According to r2SCAN, bcc Mo(110) under a thin melt-quenched Ta layer (layer of 28 atoms per nm², mean of 2 samples, 112 Å² surface cell) (remark: not checked against measurements; a learned potential made the layer; so thin a layer can crystallize, which makes the result depend on the cell; the samples are probably one ordered structure) has a share of surface-reflected electrons that conserve k∥ of 1 and an electron interband reflection coefficient of 0.05.
At the r2SCAN level, fluorite AuAl2(110) with one adsorbed C atom per cell (153 Å² surface cell) (remark: not checked against measurements; the bare face reconstructs in this cell) shows a share of surface-reflected electrons that conserve k∥ of 0.48 and an electron interband reflection coefficient of 0.40.